Calculated properties

## the gas-phase ion-pair formation e⁻ + HNEtMe → NHEt⁺ (rearranged) + CH3⁻ + e⁻, parent molecule: ethylmethylamine
B2GP-PLYP-D3(BJ)//ωB97X-D3(BJ) results
remark: not checked against measurements
thermodynamic energy threshold E_thr at 0 K: 8.69 eV

## Ru2Si [Pnma], 0.2 at.% excess Si
r2SCAN + transition-state theory with r2SCAN vibrations results
remark: this method missed its lab check on diffusion in compounds; a lower path may exist
activation energy for net-transport (non-tracer) diffusion of Si along the c axis at 300 °C: 2.31 eV
log10 D_Si (cm²/s) at 100 °C, ∥ c, net transport, not tracer: -36.0
log10 D_Si (cm²/s) at 300 °C, ∥ c, net transport, not tracer: -25.1
log10 D_Si (cm²/s) at 400 °C, ∥ c, net transport, not tracer: -22.1
D0 of Si for net transport (not tracer), ∥ c: 2e-05 cm²/s
Va of D_Si parallel to the c-axis (net-transport diffusivity, not tracer): 0.88 atomic volumes